[r2SCAN on r2SCAN+rVV10 geometries] free-standing ZrO2 slab (parent phase: tetragonal P42/nmc, orientation: (110), cation layers: 6), O exchanged for NH on both surfaces at 1 per 26 Å² each, indexed to lattice parameters 3.6, 3.6 and 5.2 Å (remark: not checked against measurements; the bare film is only metastable; it may have no barrier to the lower form; only metastable): ΔE per O → NH substitution vs. the bare slab (NH3 in, H2O out, negative if favorable) = 1.005 eV
[PBEsol on r2SCAN+rVV10 geometries] unsupported 4-cation-layer (101) slab cleaved from ferroelectric o-Hf0.5Zr0.5O2 (Pca21), [001] polar axis, Hf and Zr on alternating atomic planes, coverage per 37 Å² of 1 OH⁻ (positive face) and 1 H⁺ (negative face) (remark: not checked against measurements; the bare film is only metastable): total-energy change per pair of compensating surface charges, relative to the bare film, with H2O consumed (negative if favored) = -2.518 eV
[HSE06 on r2SCAN+rVV10 geometries] unsupported 8-cation-layer (011) slab cleaved from ferroelectric o-HfO2 (Pca21), c as the polar axis, 3 surface oxygen exchanged one-for-one for NH on each side per 37 Å² cell (remark: not checked against measurements; includes the effect of the field from its faces' net charge; the bare film is only metastable; it may have no barrier to the lower form; only metastable): ΔE per O → NH substitution vs. the bare slab (NH3 in, H2O out, negative if favorable) = 0.900 eV